Computed values

The etch step *IrBr2 + *Br → IrBr3(g) (the Ir is an adatom, and takes Br from the terrace) on Ir(111) with 1.0×10¹⁴ Br/cm² on its terrace (lateral cell area of 1.02 nm²) was studied in r2SCAN+rVV10, where its zero-point correction to the activation barrier equals -0.01 eV.